Calculated properties

AgPtF6 (space group P-1) by r²SCAN -> stiffness matrix element C11 52.4 GPa, stiffness matrix element C12 20.2 GPa, stiffness matrix element C13 30.8 GPa, stiffness matrix element C22 46.5 GPa, stiffness matrix element C23 29.8 GPa, stiffness matrix element C33 60.7 GPa
La4O3N2 (space group C2/m) by r²SCAN -> energy above hull (E_hull) 97 meV per atom, cohesive energy Ec 6.39 eV/atom, ρ_calc 6.02 g/cm3